Computed values

crystal, space group, system, method, remark, result
tetragonal SrPd2GaSi, P4/nmm, -, OFR2, doubtful: it includes the strain energy of another functional's geometry, formation energy -0.74 eV/atom
orthorhombic IrSbS, Pca2_1, -, hybrid DFT (HSE06), -, calculated band gap 1.79 eV
cubic Sc2RuNi, Fm-3m, "Mg atom occupying a Sc lattice site, 1 in every 16 substituted", DFT (r2SCAN), -, lattice constant a 6.322 Å; mean distance from the doped site to its 8 nearest neighbours 2.751 Å; change in volume per atom -0.694 %
SrZn2AlSi, I4mm, -, DFT (r2SCAN), -, volume 19.8 Å³/atom
tetragonal BaAuAl6, P4/mmm, "neutral Al vacancy (9-fold site), supercell of 32 atoms", MS1, -, density of states within about 0.4 eV of the Fermi level 0.278 states/eV per atom
orthorhombic TiNiAs(100) slab, Pnma, film thickness 12.3 Å, MS1, doubtful: it includes the strain energy of another functional's geometry, surface energy 1.94 J/m2
tetragonal PtGaAl4(110) slab, I4_1/amd, film thickness 4.2 Å, r²SCAN+SOC, -, density of states within about 0.2 eV of the Fermi level 0.362 states/eV per atom
rhombohedral Au2Sn3(10-11) slab, R-3c, film thickness 11.7 Å, hybrid DFT (HSE06), -, density of states within about 0.2 eV of the Fermi level 0.396 states/eV per atom
monoclinic InGa6Sb7, Cm, "neutral Sb vacancy (site 7 of 7), supercell of 42 atoms", DFT (r2SCAN), -, calculated gap between filled and empty levels 0.000 eV
orthorhombic TiNi2CuAl2(010) slab, Amm2, film thickness 6.3 Å, DFT (r2SCAN), -, mean distance to the nearest neighbour 2.490 Å; distance between the film's outermost nuclei 4.359 Å; shortest distance between two atoms 2.413 Å
TaReS4, P-1, -, rVV10, -, density of states within about 0.4 eV of the Fermi level 0.354 states/eV per atom
monoclinic Nb2Al3(100) slab, C2/m, film thickness 6.9 Å, DFT (r2SCAN), -, surface energy 1.87 J/m2
tetragonal Hf5Si4, P4_12_12, "Ti atom occupying a Hf lattice site (6-fold site), 1 in every 20 substituted", optPBE-vdW, doubtful: it includes the strain energy of another functional's geometry, substitution energy -0.15 eV
monoclinic Pt7Ni5, P2/m, -, r²SCAN+rVV10, -, density of states within about 0.4 eV of the Fermi level 1.032 states/eV per atom; spin polarisation near the Fermi level -48.77 %; largest spin moment on one atom 1.001 μB
tetragonal FeCo3Ga2(110) slab, P4/mmm, film thickness 4.0 Å, PBEsol+SOC, -, magnetic moment 1.03 μB/atom
tetragonal TbNi2Si2, I4/mmm, -, HISS, "doubtful: the run may have ended in a false, metastable or unconverged electronic or spin state", density of states within about 0.4 eV of the Fermi level 0.825 states/eV per atom; spin polarisation near the Fermi level -55.41 %; largest spin moment on one atom 6.155 μB
tetragonal TaMo6(100) slab, I4/mmm, film thickness 6.3 Å, HISS, "doubtful: the cells may differ in a second way, such as a distortion that only some of them made, so their differences needn't come from the stated change", work function 3.80 eV
TaNb15, Cmmm, "neutral Ta-on-Nb antisite (site 2 of 7), 32-atom cell", vdW-DF3-opt2, -, density of states within about 0.4 eV of the Fermi level 1.440 states/eV per atom
monoclinic Pd2Cu2Ag3, Cm, -, DFT (r2SCAN), -, mean distance from Ag to its 12 nearest neighbours 2.776 Å; mean distance from Cu to its 12 nearest neighbours 2.763 Å
IrAuSn4, -, "(101) slab, ~11 Å thick ({111} of the parent cubic lattice), outermost Sn replaced by Pb", hybrid DFT (HSE06), -, calculated band gap 0.00 eV
orthorhombic Sc2TiO5(010) slab, Cmcm, film thickness 10.2 Å, rigid-ion Morse (force field), -, surface energy 1.57 J/m2
TiIrGe, P-6m2, -, HISS, -, density of states within about 0.4 eV of the Fermi level 0.442 states/eV per atom
AuZnPd2In2, Cm, -, DFT (PBEsol), -, density of states within about 0.4 eV of the Fermi level 0.269 states/eV per atom
tetragonal NbCrN, P4/nmm, "B atom occupying a N lattice site, 1 in every 8 substituted", DFT (r2SCAN), -, density of states within about 0.4 eV of the Fermi level 0.380 states/eV per atom
orthorhombic Si2Se, Cmcm, "two-dimensional crystal, 1L nanosheet", DFT (r2SCAN), -, electron affinity 4.62 eV
CdI2-type hafnium ditelluride, -, "Ga atom occupying a Hf lattice site, 1 in every 9 substituted", r²SCAN+rVV10, -, density of states within about 0.4 eV of the Fermi level 0.239 states/eV per atom
tetragonal BaGaAl(100) slab, P4/nmm, film thickness 8.9 Å, optB88-vdW, -, work function 2.99 eV
RhCoCuAl3, Amm2, "(010) surface, 8.3 Å film", MS-B86bl, -, density of states within about 0.2 eV of the Fermi level 0.394 states/eV per atom
tetragonal Li2TlI3, P-4m2, "Hg atom occupying a Tl lattice site, 1 in every 4 substituted", PET-OMat-S (machine-learned potential), -, substitution energy 1.39 eV
monoclinic Mg5VO6(010) slab, C2/m, film thickness 9.0 Å, hybrid DFT (HSE06), -, largest spin moment on one atom 2.242 μB
HfTi4Te10, P-3m1, -, HISS, -, density of states within about 0.4 eV of the Fermi level 0.255 states/eV per atom
rhombohedral AlMg2SbO6, R3, -, DFT (PBEsol), -, elastic constant C33 312.7 GPa; elastic constant C44 107.4 GPa; highest zone-centre vibration of the computed cell 718.8 cm⁻¹; Poisson's ratio (Hill average) 0.257; longitudinal speed of sound in a polycrystal 8.255 km/s; transverse speed of sound in a polycrystal 4.721 km/s